Simulation summary

We ran r2SCAN meta-GGA on ZrRu4Si3 (space group P4/mmm) and found that its mass per unit volume is 8.907 g/cm^3, its nearest-neighbor distance averaged over all atoms is 2.566 Å, its unit-cell edge length a is 4.215 Å, its lattice parameter c is 6.083 Å and its average Si-site bond length (8 nearest neighbors) is 2.578 Å.
When SnZn₃Ba₂ (space group Pmm2) is calculated with DFT (PBEsol), the mass per unit volume is 5.642 g/cm^3, the nearest-neighbor distance averaged over all atoms is 2.921 Å, the unit-cell edge length a is 4.529 Å, the cell parameter along the b axis is 4.768 Å, the lattice parameter c is 8.035 Å and the average Zn-site bond length (3 nearest neighbors) is 2.633 Å.
When Pt₃RhIr₂Ti₂ (space group Fmmm) is calculated with r2SCAN meta-GGA, the mass per unit volume is 16.68 g/cm^3, the nearest-neighbor distance averaged over all atoms is 2.719 Å, the unit-cell edge length a is 7.663 Å, the cell parameter along the b axis is 7.720 Å, the lattice parameter c is 7.862 Å and the Pt–neighbour distance averaged over the 12 closest atoms is 2.740 Å.
We ran r2SCAN meta-GGA on BiZnCaBaAs (space group Cmc2₁) and found that its mass per unit volume is 5.806 g/cm^3, its nearest-neighbor distance averaged over all atoms is 2.838 Å, its unit-cell edge length a is 4.541 Å, its cell parameter along the b axis is 17.01 Å, its lattice parameter c is 7.802 Å and its Bi–neighbour distance averaged over the 2 closest atoms is 2.919 Å.
When MgZn₆S₆Se (space group R3m) is calculated with r2SCAN meta-GGA, the mass per unit volume is 3.992 g/cm^3, the nearest-neighbor distance averaged over all atoms is 2.344 Å, the unit-cell edge length a is 3.863 Å, the lattice parameter c is 66.42 Å and the average Mg-site bond length (4 nearest neighbors) is 2.444 Å.
When MgTiO3 (space group R32) is calculated with r2SCAN meta-GGA, the mass per unit volume is 3.727 g/cm^3, the nearest-neighbor distance averaged over all atoms is 1.972 Å, the unit-cell edge length a is 5.032 Å, the lattice parameter c is 14.65 Å and the average Ti-site bond length (6 nearest neighbors) is 2.011 Å. As measured, MgTiO3 (R-3) has a density of 3.85 g/cm³.
We ran r2SCAN meta-GGA on Ca2BeN2 (space group I4/mmm) and found that its mass per unit volume is 2.693 g/cm^3, its nearest-neighbor distance averaged over all atoms is 1.891 Å, its unit-cell edge length a is 3.544 Å, its lattice parameter c is 11.50 Å and its average Ca-site bond length (5 nearest neighbors) is 2.501 Å.
When PtPd₅Ta₄ (space group Cmmm) is calculated with r2SCAN meta-GGA, the mass per unit volume is 15.18 g/cm^3, the nearest-neighbor distance averaged over all atoms is 2.785 Å, the unit-cell edge length a is 4.000 Å, the cell parameter along the b axis is 19.90 Å, the lattice parameter c is 3.988 Å and the Pd–neighbour distance averaged over the 12 closest atoms is 2.823 Å.